Simulation summary

- free-standing (001) slab of polar orthorhombic (Pca21) Hf0.5Zr0.5O2 with 6 cation layers, polar axis c, Hf and Zr in alternate planes, at +3% biaxial strain, with 1 × (OH⁻ added on the positive face and H⁺ added on the negative face) per 28 Å² cell: r²SCAN+rVV10 (remark: not checked against measurements) cation Bader charge averaged over cation layer 1 (layer 1 at the positive polar face) 2.63 e, cation Bader charge averaged over cation layer 2 (layer 1 at the positive polar face) 2.67 e, cation Bader charge averaged over cation layer 3 (layer 1 at the positive polar face) 2.68 e, cation Bader charge averaged over cation layer 4 (layer 1 at the positive polar face) 2.68 e, cation Bader charge averaged over cation layer 5 (layer 1 at the positive polar face) 2.66 e, cation Bader charge averaged over cation layer 6 (layer 1 at the positive polar face) 2.62 e
- free-standing (001) slab of polar orthorhombic (Pca21) HfO2 with 6 cation layers, polar axis c, with 2 × (O added as a peroxide) on each face per 26 Å² cell, faces named by its polarization as cut: r²SCAN+rVV10 (remark: not checked against measurements; the film left that phase as it relaxed, and what it became depends on the search) cation Bader charge averaged over cation layer 1 (layer 1 at the positive polar face) 2.61 e, cation Bader charge averaged over cation layer 2 (layer 1 at the positive polar face) 2.65 e, cation Bader charge averaged over cation layer 3 (layer 1 at the positive polar face) 2.65 e, cation Bader charge averaged over cation layer 4 (layer 1 at the positive polar face) 2.65 e, cation Bader charge averaged over cation layer 5 (layer 1 at the positive polar face) 2.65 e, cation Bader charge averaged over cation layer 6 (layer 1 at the positive polar face) 2.61 e
- a free-standing (110) film of 10 cation layers cut from rock salt (Fm-3m) AlN, bare: r²SCAN+rVV10 (remark: not checked against measurements) layer-averaged cation Bader charge (cation layer 1 from the surface, mean of top and bottom) 2.29 e, layer-averaged cation Bader charge (cation layer 2 from the surface, mean of top and bottom) 2.46 e, layer-averaged cation Bader charge (cation layer 3 from the surface, mean of top and bottom) 2.47 e, layer-averaged cation Bader charge (cation layer 4 from the surface, mean of top and bottom) 2.47 e, layer-averaged cation Bader charge (cation layer 5 from the surface, mean of top and bottom) 2.47 e
- free-standing (111) slab of polar orthorhombic (Pca21) ZrO2 with 2 cation layers, 1×2 slab, polar c axis, 1 extra O²⁻ on the as-cut positive face and as many missing from the as-cut negative face per 92 Å² cell: r²SCAN+rVV10 (remark: not checked against measurements; the film left that phase as it relaxed, and what it became depends on the search) cation Bader charge averaged over cation layer 1 (layer 1 at the positive polar face) 2.64 e, cation Bader charge averaged over cation layer 2 (layer 1 at the positive polar face) 2.64 e
- freestanding (11-20)-oriented film of wurtzite GaN (P63mc, 10 cation layers thick), 1 NH3(ads) per side per cell, cell area 29 Å²: r²SCAN+rVV10 (remark: not checked against measurements) layer-averaged cation Bader charge (cation layer 1 from the surface, mean of top and bottom) 1.58 e, layer-averaged cation Bader charge (cation layer 2 from the surface, mean of top and bottom) 1.63 e, layer-averaged cation Bader charge (cation layer 3 from the surface, mean of top and bottom) 1.62 e, layer-averaged cation Bader charge (cation layer 4 from the surface, mean of top and bottom) 1.62 e, layer-averaged cation Bader charge (cation layer 5 from the surface, mean of top and bottom) 1.62 e
- a free-standing (0001) film of 4 cation layers cut from α (corundum, R-3c) Al2O3, indexed on a 4.8 × 4.8 × 13.0 Å cell, bare: r²SCAN+rVV10 (remark: not checked against measurements) layer-averaged cation Bader charge (cation layer 1 from the surface, mean of top and bottom) 2.48 e, layer-averaged cation Bader charge (cation layer 2 from the surface, mean of top and bottom) 2.52 e
- β-Ga2O3 film (C2/m phase, (001) orientation, free-standing, 6 cation layers), indexed on a 12.2 × 3.0 × 5.8 Å cell, 2×1 cell, with 1 × (O added as a peroxide) on each face per 37 Å² cell: r²SCAN+rVV10 (remark: not checked against measurements) layer-averaged cation Bader charge (cation layer 1 from the surface, mean of top and bottom) 1.92 e, layer-averaged cation Bader charge (cation layer 2 from the surface, mean of top and bottom) 1.95 e, layer-averaged cation Bader charge (cation layer 3 from the surface, mean of top and bottom) 1.95 e